DFT results

With r2SCAN+rVV10, we obtain for tetragonal SrI2Br4 in I41/a, No. 88 a net magnetic moment μ of 0.0 Bohr magnetons per atom.
With r2SCAN+DMFT at 600 K with a fixed double counting, paramagnetic, we obtain for NiNb6S8 in P-3 (double counting: fixed, bands: r2scan, kelvin: 600) a PM-state E_gap (DMFT) of 0.0 eV, a max. long-lived local moment mz (DMFT, PM phase) of 0.96 μ_B and a largest instantaneous local magnetic moment along one axis from DMFT of 1.63 μ_B.
With DFT (r2SCAN), we obtain for tetragonal CoGaGe2 in I4/mmm, No. 139 (remark: the magnetic order is undecided) a net magnetic moment μ of 0.0 Bohr magnetons per atom.
With DFT (r2SCAN), we obtain for monoclinic Ag2MgZrO4 in P2/m, No. 10 a shear modulus G of 37 GPa and a Young's modulus E of 101 GPa.
With the RPA on formation and cohesion (on r2SCAN's orbitals), we obtain for monoclinic LiAlB4C4 in P21/c, No. 14 an E_coh (RPA) of 5.76 eV per atom and a formation energy E_f at the RPA level of -0.22 eV per atom.
Calculations on cubic Fe6GaGe in Fm-3m, No. 225 (double counting: fixed, kelvin: 1200) with r2SCAN+DMFT at 1200 K with a fixed double counting, paramagnetic yield a PM-state E_gap (DMFT) of 0.0 eV and a max. long-lived local moment mz (DMFT, PM phase) of 1.74 μ_B.
With r2SCAN+rVV10, we obtain for monoclinic PbNd2Si2Se8 in Cc, No. 9 (remark: 4f moments left out) a net magnetic moment μ of 0.0 Bohr magnetons per atom.
Calculations on orthorhombic ScZrMn3Co in Cmc21, No. 36 with DFT (r2SCAN) (remark: the magnetic order is undecided) yield a maximum local moment m_max of 3.18 μ_B, a saturation magnetisation μ_0M_s of 0.31 T, an absolute value of the spin polarization at EF of 3 % and a FM stabilisation energy against the most favourable competing order of -70 meV per magnetic atom.
With DFT (r2SCAN), we obtain for orthorhombic Y2Ge in Pnnm, No. 58 (remark: the magnetic order is undecided) a net magnetic moment μ of 0.4 Bohr magnetons per atom.
With DFT (r2SCAN), we obtain for Mg3GeO5 in Cmcm an E_form of -2.5 eV per atom.
With r2SCAN+rVV10, we obtain for orthorhombic WNi3P4 in Pmmn, No. 59 (no spin) a D_calc of 7.71 g cm⁻³, an E_coh of 5.00 eV per atom and a density of states at the Fermi level of 0.449 per eV per atom.
With DFT (r2SCAN), we obtain for NdTi5Sb in P21/m (remark: 4f moments left out) a net magnetic moment μ of 0.0 Bohr magnetons per atom.